First-principles data

* Bi2O2Te (bismuth oxytelluride) (space group I4/mmm), (001) plane strained biaxially by +1.6%, remaining dimensions unchanged: DFT-r2SCAN (remark: doubtful: the gap is so narrow that the bands may be crossed or inverted) calculated minimum direct energy gap 1.196 eV
* Ca2NBr (space group R3m): RS-DDH calculated minimum direct energy gap 3.985 eV
* Ag2GeSiSe4 (space group Fmm2): MN15-L calculated minimum direct energy gap 1.096 eV
* B1 indium(III) nitride, uniaxially strained by +0.5% along [111]: DFT (LDA) (remark: doubtful: the gap is so narrow that the bands may be crossed or inverted) calculated minimum direct energy gap 0.956 eV [observed: unstrained InN (P63mc): band gap 0.7 eV (300 K, direct)]
* PbSb2Te4 (space group R-3m): DFT-HSE06 calculated minimum direct energy gap 0.649 eV
* delafossite AgAlO2 (space group R-3m), +1.6% biaxial strain in the (0001) plane: rVV10 calculated minimum direct energy gap 2.894 eV
* LiAg2BiCl6 (space group R3): r2SCAN+D4 calculated minimum direct energy gap 3.486 eV
* BaB2PbO6 (space group R-3), +3% biaxial strain in the (10-10) plane: DD-r2SCANH calculated minimum direct energy gap 5.175 eV
* 9R perovskite barium metasilicate, under biaxial strain of +1.2% in the (11-20) plane: DFT-HSE06 calculated minimum direct energy gap 5.396 eV
* NaSe (disodium diselenide) (space group R3m), cell parameters taken from NaS: DFT-PBEsol calculated minimum direct energy gap 0.226 eV
* SnCdSeTe (space group P6_3mc): M06-SX calculated minimum direct energy gap 0.939 eV
* RbKCa2Sb2 (space group P4mm): TPSSh calculated minimum direct energy gap 2.264 eV